DFT results

## amorphous oxide with a metal composition of In:Ga:Zn = 1:3:2, Zn atom (bonded to 4 O; 3.89 Å from the defect) at interstitial H (charge -1; as H on metal; nearest metals Zn at 1.6 Å, Ga at 1.9 Å, Ga at 2.7 Å, Zn at 2.7 Å and Zn at 3.6 Å)
r2SCAN results
remark: such values missed their lab check; a learned potential made the glass; usually not the lowest form at this charge
QCC C_Q for Zn-67: -22.0 MHz
EFG tensor asymmetry: 0.67

## a free-standing (211) film of 5 cation layers cut from antipolar orthorhombic (Pbca) Hf0.5Zr0.5O2, indexed on a 10.0 × 5.2 × 5.1 Å cell, Hf and Zr in alternate planes, with 8 H2O taken up on each face per 90 Å² cell
LDA on r2SCAN+rVV10 geometries results
remark: not checked against measurements; some molecules are loosely bound and turn easily; sensitive to the arrangement of H
vacuum-level difference ΔE_vac between the two sides (absolute value): 0.42 eV

## Al in Fm-3m, Mn-O pair (Mn on Al's site and interstitial O), 108-site supercell, 3.41 Å apart, sharing 2 host neighbours, O beside 4 Al
PBEsol on rescaled r2SCAN geometries results
remark: not checked against measurements; may not be converged with the k-mesh
binding energy of the complex (positive if association is favoured): -0.002 eV

## rutile SnO₂(110) with 4.7 H/nm² adsorbed on the clean surface, 1.29 nm² cell
r2SCAN+rVV10 results
remark: a rebuilt layer, which a real surface needn't reach; electrons probably enter the slab's conduction band, so it's sensitive to the cell and method; sensitive to the slab's thickness
avg. Bader partial charge prior to modification, surface O binding 1 added H: -1.24 e
mean QTAIM (Bader) atomic charge of surface O in the modified surface, 1 added H attached: -1.25 e
⟨d(O–Sn)⟩ of the intact back bonds before modification for surface O bonded to 1 of the added H atoms: 1.996 Å
average backbond length to Sn after the modification for surface O bound to 1 of the added H (intact backbonds only): 2.133 Å

## α-cristobalite SiO2(101) with 4.9 single silanols per nm², gain peak (mostly the O-H stretch of weakly hydrogen-bonded OH bonded to Si; the 3rd highest in wavenumber of 3 such) in the infrared difference spectrum (after less before, reacting groups only, field normal to the surface, 20 cm-1 line width) of the step Hf-O-H* + TiCl4 → Hf-O-TiCl3* + HCl (earlier: HfCl4 binds at O-H and loses Cl as HCl, then H2O replaces the grafted group's Cl with OH, releasing HCl (three times)), 1.6 nm² cell
r2SCAN+rVV10 results
remark: such values missed their lab check in r2SCAN+rVV10; the product may have lower forms
harmonic vibrational wavenumber ν̃: 3614 cm^-1

## amorphous oxide with a metal composition of In:Ga:Zn = 2:1:3, O atom (neighbours Zn at 1.83 Å (which has 4 O), Zn at 1.87 Å (4 O), In at 2.08 Å (5 O)), defect-free, quenched sample 7
r2SCAN results
remark: not checked against measurements; a learned potential made the glass
initial-state chemical shift of the O 1s binding energy from its mean in the defect-free film: -0.74 eV

## InP in F-43m, ordered alloy with Si on 1 of 8 P sites, neutral In8P7Si cell of symmetry F-43m, in shear on (111) along [11-2], other stresses relaxed
r2SCAN results
strain along the plane normal under 42% shear: -2.8 %

## a-InGaO (In:Ga = 1:1), O atom (bonded to 2 In and 1 Ga; to 2 In and 2 Ga without the defect; 2.78 Å from the defect) at an O vacancy holding two H (charge 0; as two H on metals; the missing O was bonded to 3 In and 1 Ga; nearest metals In at 1.9 Å, In at 2.1 Å, Ga at 2.4 Å, In at 2.5 Å and In at 3.9 Å)
r2SCAN results
remark: not checked against measurements; a learned potential made the glass; with the core hole its sign may differ
initial-state chemical shift of the O 1s binding energy from its mean in the defect-free film: 0.02 eV
change in the atom's initial-state O 1s binding energy on introducing the defect: -0.12 eV

## PtAl₂ in #225, Al-site Ir
optB86b-vdW on r2SCAN geometries results
remark: not checked against measurements
Ir impurity formation energy, referenced to bulk Ir and bulk Al: 1.77 eV

## uncoated RuAl(110) substrate, ordered monolayer of the phosphonic acid C11H25O4P (R-PO(OH)2 → RPO3H* + ½ H2, R = 11-hydroxyundecyl), 3.99 molecules per nm², 1 per cell
rev-vdW-DF2 results
remark: this kind of calculation missed its lab check; r2SCAN+rVV10's magnetism here may be an artefact
monolayer thickness (top atom of the uncoated surface to top atom of the molecules, excluding H): 13.4 Å

## bond cleavage in AlCl₃* yielding AlCl₂* and Cl* on the Al/Rh-terminated (110) facet of RhAl decorated with Rh adatoms at 15.8 nm⁻², 1.01 nm² cell
RPBE//rev-vdW-DF2 results
remark: the clean surface's value is doubtful
E_TS(covered) − E_TS(clean), both relative to the gas phase: -0.10 eV

## c-BN, Coᵢ diffusion, path: the lowest for long-range travel, charge +1
HSE06 results
remark: a rival form or path lies close; not checked against measurements
lowest principal value of the migration dipole tensor, P_saddle − ⟨P_ground⟩ with the ground state averaged over its orientations (positive when it dilates the lattice): -14.5 eV
intermediate principal value of the saddle-point elastic dipole tensor relative to the orientation-averaged ground state (positive = expansive): 10.4 eV
largest eigenvalue of ΔP_ij = P_ij(saddle) − ⟨P_ij(ground state)⟩ averaged over orientations (positive for lattice expansion): 22.1 eV

## amorphous In-Ga-Zn oxide (In:Ga:Zn = 2:3:1), H atom (neighbours In at 1.82 Å (which has 4 O), Ga at 1.85 Å (4 O); nearest O at 2.43 and 2.45 Å) at interstitial H (charge -1; as H on metal; nearest metals In at 1.8 Å, Ga at 1.9 Å, In at 2.5 Å, Zn at 2.6 Å and In at 3.2 Å)
LAK on r2SCAN geometries results
remark: such values missed their lab check, which had only other elements; a learned potential made the glass; usually not the lowest form at this charge
quadrupolar coupling C_Q(²H): 0.058 MHz
EFG tensor asymmetry: 0.46

## Co(CH2CHCH2)(CO)3 adsorbed on Co/Si-terminated CoSi(100) precovered with 5.1 CH3 per nm², 1.56 nm² cell
optB88-vdW//rev-vdW-DF2 results
remark: the same calculation in rev-vdW-DF2 missed its lab check on clean surfaces; an adsorbed state may be short-lived
E_ads − E_ads(clean surface), positive if weaker: 0.55 eV

## ZrO₂ in #137, Zr-site Mg
DD-RSH-CAM results
remark: a further charge may be stable
most positive stable charge: 0.00 e

## monoclinic HfO₂ in #14, defect pair of Hf-site Nb and Hf-site Ca, charge 0, spin 1/2, about C1 symmetry, nucleus: Hf with 7 O at 2.04 to 2.25 Å, 3.79 Å from the atom with the most spin
r2SCAN on HSE06 geometries results
remark: this charge is never the stable one
Voronoi atomic spin population ρ: -0.001 electrons

## a shorted capacitor of wurtzite Al0.67Sc0.33N (0001) on Pt(111) and under Zr-ended ZrN(111), 8 cation planes thick, ordered alloy with zigzag chains of the rarer cation, fcc Pt and rock-salt ZrN strained to fit the film, abrupt single-domain model, at the top electrode
spin-polarized r2SCAN+rVV10 on geometries relaxed without spin results
remark: the same calculation in r2SCAN+rVV10 missed its lab check; includes any change in the interface's bonding
electron barrier change ΔΦ_n upon polarization switching (away from the electrode minus toward it): 0.59 eV

## the reaction AlH2(iPr-amd)* → AlH2* + iPr-amd* on Al-terminated NiAl(100), iPr-amd: N,N'-diisopropylacetamidinate
r2SCAN+rVV10//rev-vdW-DF2 results
remark: the same calculation in rev-vdW-DF2 missed its lab check; the barrier may be far too high, as the path may not begin at the reactant's lowest pose
activation energy from the adsorbed reactant: 0.70 eV
TS energy vs. gas-phase reactant: -2.67 eV

## monoclinic P21/c HfO₂ co-doped with Al (12.5%) and Mo (6.25%) on the cation sublattice, stress-free, one quasi-random Hf26Al4Mo2O64 cell
PBEsol results
remark: not checked against measurements
mean optical dielectric constant: 5.07

## single interstitial Sr atom in a-Si₂N₂O, charge 0, mean over cells
r2SCAN results
remark: not checked against measurements; a learned potential made the glass; the guest binds to a flaw of the glass in some cells; a lower path may be missing; the glass settles at the lowest site, which raises the barrier
migration barrier over 10 Å from the lowest-energy site: 4.33 eV

## reaction Ti(CH3)2Cp2(g) + 1/2 Si2H6(g) → TiSi(s) + 16/7 CpH(g) + 3/2 H2(g) + 4/7 CH4(g)
r2SCAN+rVV10//rev-vdW-DF2 results
remark: this method missed its lab check, putting depositions too far uphill
E_elec(products) − E_elec(reactants): 0.82 eV
Gibbs reaction energy at 200 °C, all gases at 1 bar each: -1.08 eV
Gibbs reaction energy at 300 °C, all gases at 1 bar each: -1.45 eV
Gibbs reaction energy at 400 °C, all gases at 1 bar each: -1.81 eV

## COOH coadsorbed with EtCp on Ru(101̄5) (EtCp preadsorbed at 1.8 nm⁻²), 1.69 nm² cell
RPBE//rev-vdW-DF2 results
remark: the same calculation in rev-vdW-DF2 missed its lab check on clean surfaces
formation energy w.r.t. H₂O(g) + CH₄(g) + H₂(g): 1.56 eV

## bixbyite In₂O₃, In-site Hg, charge 0, spin 1/2, on the In site with 6 O at a mean 2.19 Å, about C2 symmetry, nucleus: Hg with 4 O at 2.13 to 2.25 Å, part of the defect, 2.13 Å from the atom with the most spin
r2SCAN on HSE06 geometries results
remark: the isotropic part lacks core polarization
¹⁹⁹Hg isotropic hyperfine coupling constant A_iso: -1862 MHz
anisotropic ¹⁹⁹Hg hyperfine constant b (A∥ = a + 2b): -128 MHz

## zinc-blende ZnS, S-site N, net spin 1 μB at charge +2 and 0 μB at charge +1
r2SCAN results
remark: it has rearranged away from the named sites; one charge would lose its carrier to a band; such energies were too low in their lab check
vertical luminescence energy for conduction-band electron capture, initial defect charge +2: 2.11 eV
vertical hole photoionization energy of the defect in charge state +2: 0.60 eV

## amorphous Ga₂O₃, Ga atom (neighbours O at 1.85, 1.88, 1.96, 2.01 and 2.17 Å; nearest metal Ga at 3.03 Å; 1.77 Å from the defect) at an O vacancy (charge +2; the missing O was bonded to 3 Ga; nearest metals Ga at 1.8 Å, Ga at 2.5 Å, Ga at 2.5 Å, Ga at 2.5 Å and Ga at 3.1 Å)
LAK on r2SCAN geometries results
remark: such values missed their lab check; a learned potential made the glass; includes a lasting rearrangement of the glass
⁷¹Ga QCC (C_Q): -17.6 MHz
EFG tensor asymmetry: 0.77

## gaseous Y(allyl)3, name: tris(allyl)yttrium
r2SCAN-D4//ωB97X-D3(BJ) results
remark: not checked against measurements
ionization energy without geometry relaxation: 6.93 eV
adiabatic ionization potential: 6.89 eV
EA_ad: 0.47 eV
VDE (anion): 0.60 eV

## Ni₂Si in #62, Sn solute, rich limits set by the pure elements or spontaneous vacancies, ignoring other compounds
RPBE on r2SCAN geometries results
remark: the same calculation in r2SCAN missed its lab check; this route is in doubt
equilibrium E_a for Ni-vacancy-assisted diffusion from the ground-state site, Ni-rich: 5.07 eV
equilibrium activation energy Q for diffusion via Ni vacancies in the Si-rich limit, measured from its lowest-energy site: 1.98 eV

## amorphous Al2O3 on amorphous SiO2, Al atom (bonded to 3 O at 1.79 to 1.89 Å and 1 Al at 2.73 Å; 1.5 Å from the defect's centre; 2.1 Å into the amorphous Al2O3 from the interface) at an O vacancy (charge 0; 2.6 Å into the amorphous Al2O3 from the interface) in a stack
PBEsol ΔSCF on HSE06 geometries results
remark: atoms' shifts narrowly missed their lab check; one small model of the interface; the frozen core made Al's shifts 12% off in test molecules
Al 2p chemical shift from the average binding energy in the bulk-like region of the amorphous Al₂O₃ in the absence of the defect: -0.81 eV
Al 2p binding energy shift due to initial-state effects, relative to the line averaged over the interior of the amorphous Al₂O₃ before the defect is introduced: -0.29 eV
final-state term in ΔE_B(Al 2p), taking the interior mean of the defect-free amorphous Al₂O₃ as zero: -0.52 eV

## single interstitial Mo atom in a-La₂Si₂O₇, charge 0, mean over cells' lowest sites
r2SCAN results
remark: this method missed its lab check; a learned potential made the glass
d_min(Mo–X), X = any neighbouring atom: 2.05 Å

## SiH₂Cl₂* on Si-terminated CoSi₂(111) precovered by CO* at 3.6 nm⁻², 1.12 nm² cell
RPBE//rev-vdW-DF2 results
remark: the same calculation in rev-vdW-DF2 missed its lab check on clean surfaces
E_ad (negative = bound): 0.26 eV
E_ads − E_ads(clean surface), positive if weaker: 0.08 eV

## Ti₂AlC in #194, MAX-phase structure, in tension along [10-10], other stresses relaxed
r2SCAN results
remark: past the first instability in r2SCAN
ε_trans along [1̄21̄0] at ε_axial = +15%: -1.9 %
ε_trans along [1̄21̄0] at ε_axial = +17.5%: -2.2 %
ε_trans along [1̄21̄0] at ε_axial = +20%: -2.5 %
ε_trans along [1̄21̄0] at ε_axial = +22.5%: -2.8 %
ε_trans along [1̄21̄0] at ε_axial = +25%: -2.8 %

## Al₄Sb₃As in #215, Sb-site Te, an ordered alloy
HSE06 results
remark: this method missed its lab check
most positive stable charge: 1 e
lowest stable net charge: 0.00 e